compound	system	method	remark	initial-state Ga 1s binding-energy shift (relative to its element's mean in the defect-free film) [eV]	initial-state Ga 1s binding-energy shift (relative to the same atom without the defect) [eV]
amorphous gallium-zinc oxide (5:1 Ga:Zn)	Ga atom (bonded to 4 O; 3.79 Å from the defect) at an O vacancy (charge 0; the missing O was bonded to 2 Ga and 1 Zn; nearest metals Zn at 1.6 Å, Ga at 1.7 Å, Ga at 1.7 Å, Ga at 3.2 Å and Ga at 3.7 Å)	DFT-r2SCAN	not checked against measurements; a learned potential made the glass; with the core hole its sign may differ	0.26	0.03
amorphous In-Ga oxide (In:Ga = 1:2)	Ga atom (bonded to 4 O; to 5 O without the defect; 2.52 Å from the defect) at an O vacancy (charge +2; the missing O was bonded to 1 In and 2 Ga; nearest metals In at 2.4 Å, Ga at 2.5 Å, Ga at 2.6 Å, Ga at 2.8 Å and Ga at 3.2 Å)	DFT-r2SCAN	not checked against measurements; a learned potential made the glass; includes a lasting rearrangement of the glass; without the cell's charged background, about 0.2 eV higher per unit of positive charge; with the core hole its sign may differ	-0.24	-0.10
amorphous Ga-Zn oxide (Ga:Zn = 2:1)	Ga atom (bonded to 4 O; to 5 O without the defect; 2.42 Å from the defect) at an O vacancy (charge 0; the missing O was bonded to 2 Ga and 1 Zn; nearest metals Zn at 1.6 Å, Ga at 1.7 Å, Ga at 2.4 Å, Ga at 3.1 Å and Ga at 3.2 Å)	DFT-r2SCAN	not checked against measurements; a learned potential made the glass; with the core hole its sign may differ	0.60	0.34
amorphous indium-gallium oxide (1:5 In:Ga)	Ga atom (bonded to 5 O; 2.53 Å from the defect) at an O vacancy (charge +2; the missing O was bonded to 1 In and 2 Ga; nearest metals Ga at 2.5 Å, In at 2.7 Å, In at 3.4 Å, Ga at 3.6 Å and Ga at 3.7 Å)	DFT-r2SCAN	not checked against measurements; a learned potential made the glass; includes a lasting rearrangement of the glass; without the cell's charged background, about 0.2 eV higher per unit of positive charge; with the core hole its sign may differ	0.21	0.05
amorphous gallium-zinc oxide (1:5 Ga:Zn)	Ga atom (bonded to 4 O; 3.94 Å from the defect) at an O vacancy holding two H (charge +2; as one H on metal and a hydroxyl; the missing O was bonded to 2 Ga and 1 Zn; nearest metals Ga at 1.7 Å, Zn at 2.0 Å, Ga at 2.9 Å, Zn at 3.0 Å and Ga at 3.3 Å)	DFT-r2SCAN	not checked against measurements; a learned potential made the glass; without the cell's charged background, about 0.2 eV higher per unit of positive charge; with the core hole its sign may differ	-0.12	0.03
amorphous InGaZnO4	Ga atom (bonded to 5 O; to 4 O without the defect; 3.92 Å from the defect) at interstitial H (charge -1; as H on metal; nearest metals Zn at 1.6 Å, In at 1.9 Å, Zn at 2.5 Å, Ga at 3.5 Å and Ga at 3.5 Å)	DFT-r2SCAN	not checked against measurements; a learned potential made the glass; usually not the lowest form at this charge; without the cell's charged background, about 0.2 eV higher per unit of positive charge; with the core hole its sign may differ	-0.25	-0.18
amorphous gallium-zinc oxide (1:2 Ga:Zn)	Ga atom (with a share of the trapped electrons; neighbours O at 1.84, 1.91 and 1.94 Å; nearest metal Ga at 2.47 Å; 2.56 Å from the defect) at interstitial H (charge -1; as a hydroxyl; nearest metals Zn at 2.4 Å, Zn at 2.5 Å, Ga at 2.6 Å, Zn at 2.7 Å and Ga at 3.2 Å)	DFT-r2SCAN	not checked against measurements; a learned potential made the glass; the structure isn't a minimum in HSE06; metals trap two of the electrons, and in HSE06 such forms are almost never as stable as charge +1; includes a lasting rearrangement of the glass; without the cell's charged background, about 0.2 eV higher per unit of positive charge; with the core hole its sign may differ	0.36	1.03
amorphous indium-gallium oxide (2:1 In:Ga)	Ga atom (neighbours O at 1.94, 1.95, 1.98, 1.98 and 1.99 Å; H at 1.83 Å; nearest metal In at 2.86 Å; 1.83 Å from the defect) at an O vacancy holding one H (charge +1; as H on metal; the missing O was bonded to 2 In and 1 Ga; nearest metals In at 1.9 Å, Ga at 2.0 Å, In at 2.5 Å, In at 3.4 Å and In at 3.4 Å)	DFT-r2SCAN	not checked against measurements; a learned potential made the glass; without the cell's charged background, about 0.2 eV higher per unit of positive charge; with the core hole its sign may differ	-0.19	0.51
non-crystalline In–Ga–Zn oxide with [In]:[Ga]:[Zn] = 1:4:1	Ga atom (neighbours O at 1.86, 1.87 and 1.88 Å; H at 1.58 Å; nearest metal Ga at 3.03 Å; 1.58 Å from the defect) at an O vacancy holding one H (charge -1; as H on metal; the missing O was bonded to 1 In and 2 Ga; nearest metals Ga at 1.8 Å, Ga at 2.0 Å, In at 2.5 Å, Zn at 3.3 Å and Ga at 3.4 Å)	DFT-r2SCAN	not checked against measurements; a learned potential made the glass; it may ionize in a larger cell; metals trap two of the electrons, and in HSE06 such forms are almost never as stable as charge +1; without the cell's charged background, about 0.2 eV higher per unit of positive charge; with the core hole its sign may differ	0.38	0.29